- a-SiO2 terminated by OH at an areal density of 4.1 nm⁻², band of the C-C stretch of CH3 bonded to C (mixed with the N-C stretch of CH2 bonded to C and N; the lower in wavenumber of 2 such; 2 modes per cell) at the reacting site after the step O-H* + O-Hf(NEtMe)3* → (O)2Hf(NEtMe)2* + HNEtMe (earlier: Hf(NEtMe)4 binds at O-H and loses NEtMe as HNEtMe), 1.5 nm² supercell: PBEsol (remark: one small patch, and a learned potential made the glass; the product may have lower forms) average bond length for the stretching mode 1.522 Å
- (0001) surface of β-Si3N4 bearing 6.0 NH2 and 6.0 NH per square nanometer, band of the C-C stretch of CH bonded to two C (mixed with the bend of CH bonded to two C; the highest in wavenumber of 3 such; 2 modes per cell) at the reacting site after the step N-H* + SiPh(OMe)3 → N-SiPh(OMe)2* + MeOH, 1.5 nm² supercell: r2SCAN+rVV10 (remark: the product may have lower forms) average bond length for the stretching mode 1.394 Å, longitudinal interatomic force constant (Cartesian IFC) of the bond 31.9 eV/Å², relative contribution of the named vibration to the band 70 %
- hydroxylated α-Al2O3(0001), with 15.3 bridging OH per nm², band of the Hf-O stretch of O bonded to two Al and Hf (mixed with the Al-O stretch of O bonded to two Al and Hf; one mode per cell) at the reacting site after the step O-H* + HfBr4 → O-HfBr3* + HBr, 1.4 nm² cell: r2SCAN+rVV10 (remark: the product may have lower forms) average bond length for the stretching mode 1.969 Å, longitudinal interatomic force constant (Cartesian IFC) of the bond 15.2 eV/Å², relative contribution of the named vibration to the band 50 %
- Si(100)-(2×1)-H phase with all dimers doubly occupied as H–Si–Si–H, band of the Si-H stretch of SiH bonded to three Si (3 modes per cell) at the reacting site before the step Si-H* + CoCp2 → Si-C5H5* + CoH(C5H5), 1.2 nm² supercell: PBEsol average bond length for the stretching mode 1.506 Å
- a-InGaZnO4 terminated by OH at an areal density of 6.9 nm⁻², band of the O-H stretch of hydrogen-bonded OH bonded to In and Zn (one mode per cell) at the reacting site before the step O-H* + O-SiH2(NHtBu)* → (O)2SiH2* + tBuNH2 (earlier: SiH2(NHtBu)2 binds at O-H and loses NHtBu as tBuNH2), 1.2 nm² supercell: rev-vdW-DF2 (remark: one small patch, and a learned potential made the glass) average bond length for the stretching mode 0.983 Å
- 2×1-reconstructed (100) face of germanium with each row consisting of identically oriented SH–Ge–Ge–H dimers, band of the Ge-S stretch of SH bonded to Ge (2 modes per cell) at the reacting site before the step S-H* + HfCl4 → S-HfCl3* + HCl, 1.3 nm² supercell: rev-vdW-DF2 average bond length for the stretching mode 2.273 Å